## tetragonal TeO2(101) with a tetragonal Ni3P(101) overlayer
r²SCAN+rVV10 results
remark: this method failed a lab check: work of separation
work of separation (WoS): 1.04 J/m2

## rhombohedral Sr3P2O8(01-15) with an orthorhombic Sr2Sn(100) overlayer
r²SCAN+rVV10 results
work of separation (WoS): 0.92 J/m2
minimum interfacial distance: 2.44 angstrom
interfacial dipole energy: -0.37 eV

## Pnma NiGe(011) on Pmmn Cu3Al(100)
r²SCAN+rVV10 results
work of separation (WoS): 2.36 J/m2
minimum interfacial distance: 2.29 angstrom
ΔΦ (film relative to the substrate): -0.08 eV

## Pnma LaRhO3(001) on Fddd Ag2SO4(011)
r²SCAN+rVV10 results
work of separation (WoS): 1.42 J/m2
minimum interfacial distance: 2.22 angstrom
interfacial dipole energy: 0.22 eV

## P4/nmm BaZrN2(001) on Pnma YF3(010)
r²SCAN+rVV10 results
work of separation (WoS): 0.43 J/m2
minimum interfacial distance: 2.69 angstrom
interfacial dipole energy: -0.44 eV

## cubic SnF3(100) with a cubic VN(100) overlayer
r²SCAN+rVV10 results
remark: this method failed a lab check: work of separation
work of separation (WoS): 0.65 J/m2

## P6/mmm TaB2(10-12) on I4/mmm Sr3Ti2O7(001)
r²SCAN+rVV10 results
remark: this method failed a lab check: work of separation
work of separation (WoS): 1.72 J/m2

## tetragonal CuGaS2(110) with a tetragonal InGaSb2(100) [zincblende (110)] overlayer
r²SCAN+rVV10 results
work of separation (WoS): 0.57 J/m2
minimum interfacial distance: 2.57 angstrom
interfacial dipole energy: -0.67 eV

## cubic SrTe(100) with a tetragonal SnO2(100) overlayer
r²SCAN+rVV10 results
work of separation (WoS): 1.04 J/m2
minimum interfacial distance: 2.36 angstrom
interfacial dipole energy: 1.99 eV

## rhombohedral LiCoO2(10-14) with a cubic CoAl(100) overlayer
r²SCAN+rVV10 results
remark: this method failed a lab check: work of separation
work of separation (WoS): 4.16 J/m2

## orthorhombic BaSiN2(010) with a tetragonal Sn(100) overlayer
r²SCAN+rVV10 results
remark: this method failed a lab check: work of separation
work of separation (WoS): 0.58 J/m2

## orthorhombic InI(010) with an InSe(0001) (P63/mmc) overlayer
r²SCAN+rVV10 results
work of separation (WoS): 0.28 J/m2
minimum interfacial distance: 3.54 angstrom
interfacial dipole energy: 0.05 eV

## P4/nmm LaSF(001) on F-43m ZnTe(100)
r²SCAN+rVV10 results
work of separation (WoS): 0.30 J/m2
minimum interfacial distance: 2.54 angstrom
interfacial dipole energy: -0.27 eV

## InSe(0001) (P63/mmc) with a rhombohedral Sb2Te2Se(0001) overlayer
r²SCAN+rVV10 results
work of separation (WoS): 0.29 J/m2
minimum interfacial distance: 3.95 angstrom
interfacial dipole energy: -0.13 eV

## P21/c Pd7Se2(001) on P63/mmc WSe2(0001)
r²SCAN+rVV10 results
remark: this method failed a lab check: work of separation
work of separation (WoS): 0.82 J/m2

## Al3Sc(111) on top of Ta2C(0001)
r²SCAN+rVV10 results
interfacial cleavage energy: 3.93 J/m2
adhesion work (no more than twice the surface energy of the metal): 3.00 J/m2
contact angle (CA): 0 degrees
interfacial distance: 2.35 angstrom